{"compound": "gaseous Sc(SH)", "system": "name: (sulfanyl)scandium", "method": "ωB97M-V without VV10//ωB97X-D3(BJ)", "remark": "not checked against measurements; a ground state's spin is unsure; spin-contaminated", "mean static electronic polarisability [Å3]": 17.6}
{"compound": "gaseous In(EtCp)Me", "system": "name: (ethylcyclopentadienyl)(methyl)indium", "method": "ωB97M-V without VV10//ωB97X-D3(BJ)", "remark": "not checked against measurements", "mean static electronic polarisability [Å3]": 21.6}
{"compound": "gaseous SnCpMe3", "system": "name: (cyclopentadienyl)trimethyltin", "method": "ωB97M-V without VV10//ωB97X-D3(BJ)", "remark": "not checked against measurements", "mean static electronic polarisability [Å3]": 20.1}
{"compound": "gaseous MoMeF", "system": "name: fluoro(methyl)molybdenum", "method": "ωB97M-V without VV10//ωB97X-D3(BJ)", "remark": "not checked against measurements", "mean static electronic polarisability [Å3]": 9.39}
{"compound": "gaseous GeEt2", "system": "name: diethylgermanium", "method": "ωB97M-V without VV10//ωB97X-D3(BJ)", "remark": "not checked against measurements", "mean static electronic polarisability [Å3]": 13.4}
{"compound": "gaseous Te(OMe)2", "system": "name: dimethoxotellurium", "method": "ωB97M-V without VV10//ωB97X-D3(BJ)", "remark": "not checked against measurements", "mean static electronic polarisability [Å3]": 11.1}
{"compound": "gaseous MoCl2(CO)", "system": "name: carbonyldichloromolybdenum", "method": "ωB97M-V without VV10//ωB97X-D3(BJ)", "remark": "not checked against measurements; a ground state's spin is unsure", "mean static electronic polarisability [Å3]": 12.9}
{"compound": "gaseous GeCl2(SMe2)", "system": "name: dichloro(dimethyl sulfide)germanium", "method": "ωB97M-V without VV10//ωB97X-D3(BJ)", "remark": "not checked against measurements", "mean static electronic polarisability [Å3]": 16.5}
{"compound": "gaseous GaMe2(NMe3)", "system": "name: dimethyl(trimethylamine)gallium", "method": "ωB97M-V without VV10//ωB97X-D3(BJ)", "remark": "not checked against measurements", "mean static electronic polarisability [Å3]": 17.5}
{"compound": "gaseous MnBr(CO)4", "system": "name: bromotetracarbonylmanganese", "method": "ωB97M-V without VV10//ωB97X-D3(BJ)", "remark": "not checked against measurements", "mean static electronic polarisability [Å3]": 16.4}
{"compound": "gaseous PbCl", "system": "name: lead monochloride", "method": "ωB97M-V without VV10//ωB97X-D3(BJ)", "remark": "not checked against measurements", "mean static electronic polarisability [Å3]": 9.56}
{"compound": "gaseous HfPh(OMe)3", "system": "name: trimethoxo(phenyl)hafnium", "method": "ωB97M-V without VV10//ωB97X-D3(BJ)", "remark": "not checked against measurements", "mean static electronic polarisability [Å3]": 24.6}